Calculations on a (110)-oriented film of SrTl (approx. thickness 8 Å, Ba instead of the outermost Sr) with DFT (PBEsol) yield a work function φ of 2.92 eV.

Calculations on the rutile VO₂ (110) surface (P4₂/mnm, No. 136) (12.8-Å-thick slab) with DFT (PBEsol) yield a work function φ of 5.41 eV. In the lab, VO2 (P21/c) shows a work function of 4.81 eV.

With EV93, we obtain for the MgScZr (110) surface (I4mm, No. 107) (11.3-Å-thick slab) a work function φ of 3.13 eV.

With HSE06 hybrid DFT, we obtain for the W₅Mo₃ (101̄0) surface (R32, No. 155) (10.2-Å-thick slab) a work function φ of 4.40 eV.